DFT results

| Crystal | Case | Method | Remark | Transition-state energy relative to the neutral dangling bond, gas-phase H2 and a hole at the 4H-SiC valence-band maximum [eV] |
|---|---|---|---|---|
| O dangling bond (backed by one Si) near the interface of SiO2 on the polar faces of 4H-SiC | 3.3 Å into the amorphous SiO2 from interface 1, the Si face, (0001), of 4H-SiC against SiO2, total charge +1, reaction: among the atoms of O-H + H on an anion, a step that breaks Si-C, O-H and O-H and forms C-H and O-H | DFT-r2SCAN | one path at one site in one model; a more direct path may be much lower; an end point may not be fully relaxed; more than one step, with one saddle converged; the same calculation in HSE06 missed its lab check | -2.59 |